Compound  Case  Theory  Remark  Result
fluorinated ZnO(10-10) in the wurtzite structure, 11.9×10¹⁴ F/cm²  reaction Zn(THF)* + THF(g) → Zn(THF)2* at a top Zn atom (originally bonded to 4 F and 1 O), 1.34 nm² surface cell  HSE06-D3(BJ)//r2SCAN+rVV10  not checked against measurements; the surface is metastable, as it has a lower form  reaction energy of ligand uptake -1.00 eV
gaseous RuOBr2  name: dibromooxoruthenium  PBE0-D3(BJ)//ωB97X-D3(BJ)  a ground state's spin is unsure  ΔE_elec(triplet − singlet) 0.06 eV
reaction of RhH(CO)4(g) with 2 O2(g) to give Rh(s), 4 CO2(g) and 1/2 H2(g)  -  ωB97M(2) with measured sublimation enthalpies  the same calculation in ωB97M-V missed its lab check  heat of reaction at 298 K (ΔH) -10.26 eV
am-InGaZnO4  O atom (neighbours Zn at 1.93 Å (which has 4 O), Ga at 1.96 Å (4 O), Zn at 2.01 Å (5 O), In at 2.21 Å (6 O); 2.51 Å from the defect) at interstitial H (charge -1; as H on metal; nearest metals Ga at 1.7 Å, Zn at 1.7 Å, Zn at 2.8 Å, Ga at 3.1 Å and Zn at 3.2 Å)  r²SCAN  such values missed their lab check; a learned potential made the glass; usually not the lowest form at this charge; the sign means little, as η is near 1  nuclear quadrupole coupling constant C_Q of ¹⁷O 1.76 MHz; η (EFG) 0.94
α-quartz SiO2(0001) with 9.7 geminal silanols per nm²  etch step (*O)2SiF2 + HBr(g) → (*O)SiBrF2 + *OH (HBr breaking the Si-O back bond), 1.44 nm² cell  HSE06-D3(BJ)//r2SCAN+rVV10 with a ωB97M-V cluster correction  not checked against measurements  E_ads of the reactant (negative if bound) -0.51 eV; ΔE (separated reactants → product) 0.73 eV
4H-SiC  H-N pair (H_i–N_i), 4H polytype, charge 0, on the C site with 4 Si at 1.88 to 1.90 Å, atom: Si with 1 N at 1.69 Å and 3 C at 1.84 to 1.90 Å, 1.7 Å from the defect  r²SCAN  -  ground-state Bader charge of Si 2.83 e; change in Si Bader charge relative to the perfect crystal 0.10 e
Σ5 (210)[001] symmetric tilt grain boundary in fcc Ir  30-site bicrystal, 3.9 Å wide at its narrowest, GBs every 13 Å, 450 eV basis cutoff, strained along the GB normal at 0 K with lateral lattice constants fixed, ε = 0 at the pristine bicrystal length, positive = tensile  RPBE  a rearranged structure's, as it has already given way in part  normal stress under 7.5% tensile strain 25.4 GPa; normal stress under 8.25% tensile strain 27.2 GPa
the aqueous cleavage of the Ge-N bond of Ge(OH)3-NHGeH3 (a cluster model of germanium oxynitride) by OH⁻  3 further explicit waters, etchant at 1 mol/L, associative path  PBE0-D3(BJ)/SMD//B3LYP-D4  this method missed its lab check  relative Gibbs energy of the pre-reactive complex (25 °C, separated reactants as zero) 0.8 kJ mol⁻¹; activation free energy ΔG‡ from the isolated reactants to TS1 at 25 °C (H transfer with formation of the Ge-O bond) 31.7 kJ mol⁻¹; relative free energy ΔG of the adduct IM1 at 25 °C (separated reactants taken as zero) 2.9 kJ mol⁻¹; relative free energy of the second transition structure (H transfer) at 25 °C, with the sum of the isolated reactants set to zero 25.4 kJ mol⁻¹; Gibbs free energy of the second intermediate (adduct) relative to the separated reactants at 25 °C 13.2 kJ mol⁻¹; free energy of the H-transfer transition state TS3 relative to the isolated reactants at 25 °C 15.3 kJ mol⁻¹